Calculated properties

We ran DFT (PBEsol) on a 2-atom Ti cluster on CH3-terminated Si(111), with one CH3 per top-layer Si atom (lowest form found, unreacted with the surface) (remark: the same calculation in r2SCAN+rVV10 missed its lab check; an atom lies within the surface; may include a change of the surface itself; rests on an intact structure that is metastable against reacting with the surface; the flat form isn't level) and found that its E_b = [n E_adatom/slab − E_cluster/slab − (n − 1) E_slab]/n is -0.36 eV and its energy cost of splitting off one atom as an isolated adatom is -0.72 eV. We ran LDA on r2SCAN+rVV10 geometries on an interstitial Li at the 180° domain wall on (010) in polar orthorhombic (Pca21) Hf0.5Zr0.5O2 (with the tetragonal pattern reversed and the polar layers in register, which is locally Pbca, cations ordered in planes that alternate along c, charge +1, defect at (0, 0, 0.5) of the non-polar parent's cell, one defect per 53 Å² of wall, wall moving with oxygen crossing the cation plane) (remark: not checked against measurements) and found that its clean-wall barrier for an equal wall area is 0.766 eV. We ran harmonic transition-state theory on optB88-vdW//rev-vdW-DF2 on the elementary step Mo(CO)6* → Mo(CO)5* + CO* over Mo(110) in the presence of 4.6 preadsorbed NH species per nm² (1.75 nm² cell) (remark: the same calculation in rev-vdW-DF2 missed its lab check on clean surfaces' barriers; no saddle, as the path falls straight to the products; may be too fast, as any rise to the separated fragments isn't counted) and found that its base-10 logarithm of the forward reaction rate constant in s⁻¹ at 200 °C is 11.6, its base-10 logarithm of the forward reaction rate constant in s⁻¹ at 300 °C is 11.9, its base-10 logarithm of the forward reaction rate constant in s⁻¹ at 400 °C is 12.1 and its log₁₀ of the reaction probability per gas-surface collision at 300 °C, without blocking by the layer is 0.0. We ran rev-vdW-DF2 on Cl(ads) on bare Cu(111), atomic adsorption (coverage 1.14 per nm²) (remark: the same calculation in r2SCAN+rVV10 missed its lab check) and found that its electronic adsorption energy ΔE_ads, exothermic negative is -3.38 eV and its adsorption energy referenced to half a gas-phase Cl2 molecule is -1.97 eV. We ran scalar-relativistic CCSD(T) on a neutral Nb atom interacting with a neutral I atom in vacuum (lowest electronic state found, head-on collision, by centre-of-mass energy) (remark: not checked against measurements) and found that its distance of closest approach r_0 at E = 1000 eV is 0.708 Å and its distance of closest approach r_0 at E = 3000 eV is 0.506 Å. We ran LAK with a full core hole on r2SCAN geometries on an O atom (of a hydroxyl; neighbours Ga at 1.87 Å (which has 4 O), In at 2.21 Å (6 O); H at 0.991 Å; 0.99 Å from the defect) at interstitial H (charge +1; as a hydroxyl; nearest metals Ga at 2.4 Å, Ga at 2.5 Å, In at 2.5 Å, In at 2.6 Å and Zn at 3.3 Å) in amorphous InGaZnO4 (remark: such values missed their lab check; a learned potential made the glass) and found that its O K-edge absorption onset shift relative to the same atom without the defect is 2.16 eV and its O K-edge XAS centroid shift vs. the same atom in the defect-free structure is 0.93 eV. When the reaction N-H* + SiHCl3 → N-SiHCl2* + HCl on amorphous Si3N4 with 4.3 NH2 and 4.3 NH per nm² (1.16 nm² cell) is calculated with rev-vdW-DF2//r2SCAN+rVV10 (remark: not checked against measurements; its edge-sharing tetrahedra may be unusually reactive; one patch of a glass that a learned potential made; the adsorbed by-product has given its proton to another atom; the slab has a lower form), the energy of the adsorbed products relative to the separated reactants is -0.86 eV and the energy of desorption of the volatile product is 0.78 eV. When a single Ta adatom on bare W-terminated WC(0001) (unreacted with the surface) is calculated with DFT (PBEsol) (remark: the same calculation in r2SCAN+rVV10 missed its lab check), the E_b = E_slab + E_atom − E_slab+atom is 7.16 eV. We ran PBE0-D3(BJ) on r2SCAN+rVV10 geometries on the reaction Al-O + CH3OH → Al-OCH3 + H-O of one molecule with one Al-O bond in amorphous phase of Al2O3 (at one 2.08 Å bond picked for a low transition state, with the attacked Al bonded to 5 O, and the leaving O to 3 Al at angles of 88° and 125° to the bond) (remark: barely checked against measurements; a learned potential made the glass; other bonds change too; probably about 0.2 eV too low, to judge by coupled cluster on molecules; the search is unsure in glasses with a metal; the attacked bond doesn't fully break; a higher saddle may lie on the way) and found that its transition state energy E_TS (referenced to the free gas and pristine glass) is 1.03 eV. When the reaction Si-C + HF → Si-F + H-C of one molecule with one Si-C bond in hydrogenated amorphous silicon carbonitride (SiCN:H) with 39% H (modelled as Si36N22C28H54) (at one 1.89 Å bond picked for a low product, with the attacked Si bonded to 1 H, 1 N and 2 C, and the leaving C to 1 H and 3 Si at angles of 90°, 110° and 146° to the bond) is calculated with rev-vdW-DF2 on r2SCAN+rVV10 geometries (remark: the same calculation in r2SCAN+rVV10 missed its lab check on reaction energies; the glass is a bond-switching model), the ΔE_r with respect to the isolated gas molecule and the empty glass host (exothermic if < 0) is -2.42 eV. We ran a mean-field microkinetic model on r2SCAN+rVV10//rev-vdW-DF2 (worse than guessing on published processes) on thermal ALD of Ru on Ru(0001) from Ru(acac)2(CO)2, then chd (doses: 10 Pa for 2 s then 100 Pa for 10 s, with 5 s purges, acac: acetylacetonate, chd: 1,3-cyclohexadiene) (remark: this model missed its lab check; the model has no sink for the precursor's carbon, so any that stays limits growth; no growth of Ru, with solid C favoured; that may be false, as this functional puts deposition too far uphill; not yet steady) and found that its net Ru deposition per ALD cycle at 100 °C is 0.0064 atoms/nm². We ran DFT (r2SCAN) on fluorite AuAl2(110) with a flat, clean surface (153 Å² surface cell) (remark: the bare face reconstructs in this cell) and found that its top-layer relaxation (negative inward) is -1.5 %. When SiClN(CH3)2 adsorbed on Si-terminated Mo3Si(110) is calculated with rev-vdW-DF2, the net atoms-in-molecules (AIM) charge of the adsorbate is -0.15 e, the work-function difference between the surface with and without the adsorbate, one adsorbate per 1.35 nm² is -0.19 eV and the maximum harmonic vibrational wavenumber of the adsorbate is 3024 cm⁻¹. When a Si dangling bond back-bonded to three O atoms near the interface of SiO2 on Si0.5Ge0.5(001) strained to Si (3.6 Å into the amorphous SiO2 from interface 2, total charge 0, reaction: Si• + H2 → Si-H + H) is calculated with RPBE + transition-state theory with a kT/h prefactor (remark: one path at one site in one model; the same calculation in HSE06 missed its lab check), the decadic logarithm of the forward rate constant in 1/s, corrected for zero-point energy, at 125 °C is 7.5 and the decadic logarithm of the forward rate constant in 1/s, corrected for zero-point energy, at 400 °C is 9.9. When the gas-phase reaction HfBr4 + NH3 → HfBr3(NH2) + HBr is calculated with r2SCAN-D4//PBE0-D3(BJ) (remark: not checked against measurements; the saddle lies below the separated products; the barrier from the reactants' complex may be much higher), the single-step enthalpy barrier at 298 K from separated reactants is 63.1 kJ mol⁻¹. We ran DFT-LDA on anatase TiO2 with 1 Ti replaced by Hf in a supercell of 8 formula units ((001) film at +2% biaxial strain, space group P2, the ideal anatase cell's axes a ≤ b, single domain at 0 K and fixed strain) (remark: the same calculation in r2SCAN+rVV10 missed its lab check; the cell is polar, so this may be a frozen ferroelectric's response) and found that its out-of-plane ε_r between E = −1 and +1 MV/cm is 29.2, its out-of-plane polarization change ΔP_⊥ under an applied field of 1 MV/cm is 2.50 μC cm⁻² and its stored energy density U (E = 1 MV/cm, out of plane) is 1.25 J/cm³.